Computed values

crystal & space group & system & theory & remark & result \\
\hline
reaction Rh(Me-amd)* → Rh(CH3NC(CH3)NCH2)* + H* on Al/Rh-terminated RhAl(110) & - & Me-amd: N,N'-dimethylacetamidinate & optB88-vdW//rev-vdW-DF2 & this method puts whole depositions too far uphill & ΔE of reaction with adsorbates at infinite separation -0.12 eV \\
low-density amorphous InGaZnO4 (5.53 g/cm³) & - & In atom (bonded to 6 O; 2.72 Å from the defect) at interstitial H (charge +1; as a hydroxyl; nearest metals In at 2.7 Å, In at 2.7 Å, Ga at 2.9 Å, In at 3.6 Å and Ga at 4.0 Å) & r2SCAN meta-GGA & such values missed their lab check, which had only other elements; a learned potential made the glass & QCC C_Q for In-115 217 MHz; quadrupole asymmetry parameter η 0.23 \\
the gas-phase reaction AlMe2(tBu) → AlMe2 + tBu & - & - & ωB97M(2)//PBE0-D3(BJ) & not checked against measurements & bond dissociation enthalpy (BDE) at 298 K 296.9 kJ/mol \\
an intermediate of the gas-phase silylation Rh(CH2CHCH2)(CO)2 + Si2H6 → Rh(SiH3)(CO)2 + SiH3CH2CHCH2 & - & singlet, whose only reacting bonds are the old Rh-C and the new Rh-Si & ωB97X-D3(BJ) & - & r(Si–C) for the bond made in the reaction 3.22 Å; Mayer bond order of the new Si–C bond made by the reaction 0.00 \\
m-HfO2 & - & C on the O site neighboring H in an interstitial position, on O bonded to 3 Hf at 2.08 Å on average, magnetization 0 μB per cell at charge +3 and 1 μB per cell at charge +2, not the lowest-energy form at charge +3 & r2SCAN meta-GGA & it has rearranged away from the named sites; one charge is never the lowest (negative U) & offset ΔQ of the potential energy curve minima for charge states +3 and +2 5.63 amu^½ Å; max. atomic displacement, +3/+2 0.77 Å \\
aqueous-phase reaction in which peroxyacetic acid oxidizes the Ge-Ge bond of the germanium model cluster GeH2(OH)-GeH3 & - & 1 M etchant, +3 explicit H2O, multi-step oxidation & ωB97M-V/C-PCM//B3LYP-D4 & this method missed its lab check & Gibbs free energy of the reactant complex relative to the separated reactants at 25 °C 26.0 kJ/mol; ΔG‡(TS1) relative to separated reactants (Ge–O formation + 4 H transfers, 25 °C) 92.7 kJ/mol; Gibbs free energy change for forming the intermediate adduct from the separated reactants at 25 °C 17.8 kJ/mol; free energy of the product complex with respect to the isolated reactants at 25 °C -354.0 kJ/mol \\
gaseous MoOF3 & - & name: trifluorooxomolybdenum & r2SCAN-D4//ωB97X-D3(BJ) & not checked against measurements & IE_v 9.38 eV; AIE 8.84 eV; EA_vert 1.15 eV; EA_adiab 2.12 eV; vertical photodetachment energy of the anion 2.80 eV \\
isolated neutral Ti–Cr diatomic system & - & lowest electronic state found, unrestricted calculation & scalar-relativistic r2SCAN & - & ⟨S^2⟩ at 1.1 Å separation 0.00; ⟨S^2⟩ at 1.2 Å separation 0.00; ⟨S^2⟩ at 1.3 Å separation 2.00; ⟨S^2⟩ at 1.4 Å separation 2.01; ⟨S^2⟩ at 1.5 Å separation 2.03; ⟨S^2⟩ at 1.6 Å separation 2.30 \\
amorphous HfO2/amorphous Al2O3 heterostructure & - & O atom (bonded to 3 Hf at 2.04 to 2.21 Å; 5.0 Å from the defect's centre; 4.3 Å into the amorphous HfO2 from the interface) at an O vacancy (charge +1; spin moment 1 μB; 1.7 Å into the amorphous HfO2 from the interface) in a stack & HSE06 ΔSCF & atoms' shifts narrowly missed their lab check; one small model of the interface; the mean of any spin-split line; includes a wider rearrangement of the stack; the carrier is trapped on other atoms nearby & O 1s XPS peak shift toward higher binding energy from the average position inside the amorphous HfO2 before the defect is introduced 0.56 eV \\
the reaction cyclo[CCH(O)CHCHCHCH2]* + O* → cyclo[CCH(O)CHCHCHCH]* + OH* on Rh(211) & - & - & RPBE//rev-vdW-DF2 & not checked against measurements & ΔE of reaction with adsorbates at infinite separation -0.38 eV \\
4H-SiC & - & C interstitial neighboring H in an interstitial position, 4H polytype, charge 0, spin 1/2, about Cs symmetry, nucleus: C with 4 Si at 1.85 to 1.91 Å, 2.75 Å from the atom with the most spin, mean of 2 alike & r2SCAN on HSE06 geometries & in a test radical the isotropic part was over 25% off the all-electron value & isotropic ¹³C hyperfine coupling constant 31.2 MHz; b(¹³C) (where A∥ = a + 2b) 3.04 MHz \\
α-cristobalite SiO2(101) with 4.9 single silanols per nm² & - & etch step (*O)2SiF2 + H(g) → (*O)SiHF2 + *O• (H• breaking the Si-O back bond, from the Si side; once the site has reacted with 1 HF), 1.63 nm² cell & HSE06-D3(BJ)//r2SCAN+rVV10 & this method missed its lab check on barriers; semilocal DFT tends to lower or remove radicals' barriers & intrinsic activation energy (relative to the adsorbed reactant) 2.53 eV; TS energy relative to separated reactants 2.49 eV; transition-state energy relative to the final state, ETS − EFS 0.66 eV; effective activation energy Ea,eff (largest uphill climb from any state to a later one) 2.53 eV \\
Mg-doped polar orthorhombic HfO2 (Pca2₁) with Mg on 3.12% of cation sites and charge-compensating vacancies on 1.56% of O sites & - & ε = +3% (biaxial), (111) film, Hf31MgO63 SQS supercell, uniform P reversal along the tetragonal-mediated path & r2SCAN+rVV10 & the tetragonal structure is no minimum here, so the path may pass by others & V‡ per cation site 33.96 Å^3; computed energy band gap (at the transition state) 4.58 eV \\
the reaction CoCp(CO)2* → Co(CO)2* + (Cp)* on Si-terminated CoSi2(111) & - & - & r2SCAN+rVV10//rev-vdW-DF2 & the same calculation in rev-vdW-DF2 missed its lab check; DFT didn't follow the whole path & ETS − EIS, with the adsorbed reactant as initial state 0.84 eV; TS energy vs. gas-phase reactant -0.79 eV \\
hexafluoroacetylacetone (enol) adsorbed on bare rutile TiO2(110) & - & not dissociated, surface concentration 0.87E14 cm-2 & r2SCAN+rVV10 & not checked against measurements; depends on the slab's thickness; at best metastable, as a reacted form is lower in r2SCAN+rVV10 & adsorption energy (negative if bound) -1.78 eV \\
gas-phase dissociative ionization e⁻ + PbMe2 → PbMe + CH3⁺ + 2 e⁻ & - & - & r2SCAN-D4//ωB97X-D3(BJ) & not checked against measurements & thermodynamic energy threshold E_thr at 0 K 11.84 eV \\
wurtzite ZnO alloyed with Mg at 50% of the cation sites & - & Zn24Mg24O48 SQS (one configuration), (0001) film strained biaxially by -3%, homogeneous +P to -P or reverse switching through the layered hexagonal structure & DFT-LDA & the same calculation in r2SCAN+rVV10 missed its lab check; real films switch at far lower fields & Ec,int from the path's maximum slope, forward direction 48.1 MV/cm; intrinsic coercive field from the maximum slope of the switching path, backward 47.0 MV/cm \\
Si_Ga + H near the interface of amorphous Al2O3 on amorphous InGa3Zn2O8 & - & 2.0 Å deep in a-InGa3Zn2O8, measured from interface 1 & HISS & one site in one model; the passivant doesn't stay bonded at the defect; its depth differs with its charge; not checked against measurements & passivation reaction energy at the midgap Fermi level of amorphous InGa3Zn2O8, chemical potential set by H2 molecules (negative if exothermic) -1.77 eV \\
MoGe2 & Pnma & r2SCAN-relaxed structure, b < a < c & DFT (PBEsol) & - & (ρ₀λ)_a, constant mean free path 86.4 ×10⁻¹⁶ Ω m²; ρλ along the b axis at constant λ 65.9 ×10⁻¹⁶ Ω m²; ρ₀λ product along c (constant mean free path approximation) 81.2 ×10⁻¹⁶ Ω m²; ρ0λ from the directionally averaged conductivity in the constant-mean-free-path approximation 76.8 ×10⁻¹⁶ Ω m² \\
intermediate complex in the ligand exchange Ta(CH3)3Cl2 + AlH3 → TaH(CH3)2Cl2 + AlH2(CH3) in the gas phase & - & on the singlet surface, new bonds made with the old ones still present & PBE0-D3(BJ)//ωB97X-D3(BJ) & not checked against measurements & enthalpy minus the summed enthalpies of the isolated reactants, all at 298 K -75.7 kJ/mol \\
Ge(100)-(2×1), with one OH and one H on each dimer, and every OH on the same side of the row & - & band of the antisymmetric C-H stretch of CH3 bonded to N (the 2nd highest in wavenumber of 3 such; one mode per cell) at the reacting site after the step O-H* + Hf(NEtMe)4 → O-Hf(NEtMe)3* + HNEtMe, 1.3 nm² cell & DFT (PBEsol) & the product may have lower forms & harm. freq. 2978 cm⁻¹ \\
Ru & P63/mmc & interstitial H at the basal ⟨a⟩ edge dislocation, Burgers vector 1/3⟨11-20⟩, line along ⟨1-100⟩, glide plane (0001), one defect per 9.3 Å of line & DFT (PBEsol) & the same calculation in r2SCAN missed its lab check in other metals & defect–dislocation binding energy, positive for attraction 0.41 eV \\
atomic P on the Si-terminated MnP-type RhSi(011) surface & - & axes b < a < c, 1.3 P atoms/nm², most stable site & BEEF-vdW on rescaled rev-vdW-DF2 geometries & the same calculation in rev-vdW-DF2 missed its lab check on pure metals & P adsorbate formation energy relative to PH3(g) less 3/2 H2(g) (negative means exothermic) -0.84 eV \\
amorphous Si3N4 surface with 4.3 NH2 nm⁻² and 4.3 NH nm⁻² & - & reaction Mo(CO)6 → MoC6O6(NH2)* (in which the surface's Si-N bond parts, with what it took from the surface in brackets) at a full inhibitor layer of 2,2,6,6-tetramethyl-3,5-heptanedione (enol) (bound by Hthd + NH2* → C11H19O2* + NH3; 1.7 per nm²), less one molecule per cell,, 1.16 nm² supercell & HSE06-D3(BJ)//r2SCAN+rVV10 & not checked against measurements; its edge-sharing tetrahedra may be unusually reactive; one patch of a glass that a learned potential made; the reference layer relaxed to a lower form; the slab has a lower form & TS energy relative to separated reactants 0.86 eV; Ea from the adsorbed state 1.61 eV; ETS(inhibited) − ETS(uninhibited), each at its best site -0.02 eV; ΔEr for forming the adsorbed products from the non-interacting reactants -0.62 eV \\